Simulation summary

unmodified ruthenium (0001), ordered monolayer of the thiol C10H5F17S (R-SH → RS* + ½ H2, R = 1H,1H,2H,2H-perfluorodecyl), 3.17 molecules per nm², 2 per cell
functional: rev-vdW-DF2
remark: this kind of calculation missed its lab check; such tilts were far too large
mean tilt angle θ of the tails relative to the surface normal: 39 degrees

the gas-phase reaction Si(CH3)3(N(CH3)2) + cyclo[OSiH2OSiH2OSiH2] → Si(CH3)3(OSiH2OSiH2OSiH2N(CH3)2), second reactant: a molecular model of a siloxane ring of three Si; surface modeled: silica
functional: PW6B95-D3(BJ)//ωB97X-D3(BJ)
remark: not checked against measurements
activation enthalpy ΔH‡ at 298 K for the singlet pathway from isolated reactants: 87.4 kJ mol⁻¹

gas-phase reaction Ta(SiH3)Cl4 → TaCl4 + SiH3
functional: a collision-limit estimate on CCSD(T)//PBE0-D3(BJ)
remark: not checked against measurements
log10(k∞,max/s⁻¹) at 200 °C: -2.8
log10(k∞,max/s⁻¹) at 300 °C: 0.7
log10(k∞,max/s⁻¹) at 400 °C: 3.2

the gas-phase silylation RhCl(PF3)2 + SiH2Cl2 → Rh(SiHCl2)(PF3)2 + HCl
functional: ωB97X-D3(BJ)
r(Rh–Si) for the bond formed in the first product: 2.23 Å
BO_Mayer(Rh–Si) of the new bond in product 1: 1.14
Hirshfeld atomic charge of rhodium in product 1: 0.04 e
r_H–Cl (new bond in product 2): 1.28 Å
MBO of the newly formed H–Cl bond in product 2: 0.99